DFT results

crystal & method & remark & result \\
\hline
I4/mmm Ba4Sb2O(001) on Fm-3m Cs2PbCl6(100) & r2SCAN+rVV10 with HSE06 band edges & - & valence band offset of Ba4Sb2O with respect to Cs2PbCl6 2.13 eV; conduction band offset of Ba4Sb2O with respect to Cs2PbCl6 0.665 eV \\
PrScO3(100) on Si3Ge(112) [diamond structure (110)] & r2SCAN+rVV10 with HSE06 band edges & 4f levels left out & valence band offset of PrScO3 with respect to Si3Ge -3.64 eV; conduction band offset of PrScO3 with respect to Si3Ge 1.60 eV \\
ErAuSn(110) on Ge(110) & r2SCAN+rVV10 with HSE06 band edges & 4f levels left out & valence band offset of ErAuSn with respect to Ge -0.178 eV; conduction band offset of ErAuSn with respect to Ge -0.822 eV \\
Ag3AsSe3(11-20) on Ba2HfS4(110) & r2SCAN+rVV10 with HSE06 band edges & - & valence band offset of Ag3AsSe3 with respect to Ba2HfS4 1.10 eV; conduction band offset of Ag3AsSe3 with respect to Ba2HfS4 0.823 eV \\
NiTiO3(0001) on SiO2(101) (P41212) & r2SCAN+rVV10 with HSE06 band edges & - & valence band offset of NiTiO3 with respect to SiO2 2.27 eV; conduction band offset of NiTiO3 with respect to SiO2 -1.12 eV \\
ScPdSb(100) on ZnTe(100), lattice match 2 & r2SCAN+rVV10 with HSE06 band edges & - & valence band offset of ScPdSb with respect to ZnTe 1.16 eV; conduction band offset of ScPdSb with respect to ZnTe -0.475 eV \\
GaP(100) on CaHCl(001) & r2SCAN+rVV10 with HSE06 band edges & - & valence band offset of GaP with respect to CaHCl 2.19 eV; conduction band offset of GaP with respect to CaHCl -0.515 eV \\
Fm-3m K2SiF6(110) on Fm-3m BaF2(110), fit 2 & r2SCAN+rVV10 with HSE06 band edges & - & valence band offset of K2SiF6 with respect to BaF2 -1.17 eV; conduction band offset of K2SiF6 with respect to BaF2 0.201 eV \\
Fm-3m Mg2Si(110) on F-43m ZnTe(110) & r2SCAN+rVV10 with HSE06 band edges & - & valence band offset of Mg2Si with respect to ZnTe 0.862 eV; conduction band offset of Mg2Si with respect to ZnTe -0.634 eV \\
RbNdS2(10-14) on CuInSe2(110) & r2SCAN+rVV10 with HSE06 band edges & 4f levels left out & valence band offset of RbNdS2 with respect to CuInSe2 -0.774 eV; conduction band offset of RbNdS2 with respect to CuInSe2 1.56 eV \\
LaBO3(011) on WSe2(0001) & r2SCAN+rVV10 with HSE06 band edges & - & valence band offset of LaBO3 with respect to WSe2 -1.10 eV; conduction band offset of LaBO3 with respect to WSe2 4.22 eV \\
Ag2O3(010) on InP(110) & r2SCAN+rVV10 with HSE06 band edges & - & valence band offset of Ag2O3 with respect to InP -1.16 eV; conduction band offset of Ag2O3 with respect to InP -0.845 eV \\
AlGaN2(100) [wurtzite (11-20)] on rhombohedral MoS2(0001) & r2SCAN+rVV10 with HSE06 band edges & - & valence band offset of AlGaN2 with respect to MoS2 -0.906 eV; conduction band offset of AlGaN2 with respect to MoS2 2.07 eV \\
BaAl2O4(0001) on BaCO3(100) & r2SCAN+rVV10 with HSE06 band edges & - & valence band offset of BaAl2O4 with respect to BaCO3 -0.00280 eV; conduction band offset of BaAl2O4 with respect to BaCO3 -0.633 eV \\
Ba5Sb4(100) on tetragonal BaTiO3(100) & r2SCAN+rVV10 with HSE06 band edges & - & valence band offset of Ba5Sb4 with respect to BaTiO3 3.42 eV; conduction band offset of Ba5Sb4 with respect to BaTiO3 0.854 eV \\
Rb2PtC2(10-10) on trigonal La2O3(01-11) & r2SCAN+rVV10 with HSE06 band edges & - & valence band offset of Rb2PtC2 with respect to La2O3 3.29 eV; conduction band offset of Rb2PtC2 with respect to La2O3 -0.498 eV \\